Simulation summary

Formula & System & Theory & Remark & Reacting W-Cl distance at the transition state (shorter of two) [Å] & Reacting W-Cl distance at the transition state (longer of two) [Å] \\
\hline
pristine W(110) & reaction WOCl4 → WOCl3* + Cl* at a full inhibitor layer of aniline (bound by aniline → C6H6N* + ½ H2; 2.7 per nm²), less one molecule per cell,, 1.48 nm² cell & r²SCAN+rVV10 & an unconfirmed saddle & 2.55 & 2.72 \\